Q: What does PBEsol on HSE06 geometries give for copper at the hafnium position in HfZrO4 (Pc) (polar orthorhombic phase, Hf and Zr in alternate (001) planes, charge 0, spin 3/2, about C1 symmetry, nucleus: Cu with 6 O at 1.96 to 2.17 Å, part of the defect and with the most spin) (remark: transition-metal guests' couplings missed their lab check; a lower, rearranged state exists; much of the isotropic part may be the PAW potential's error; the orbital term is left out, and may be large)?
A: The isotropic hyperfine coupling constant a_iso for ⁶³Cu is -132 MHz.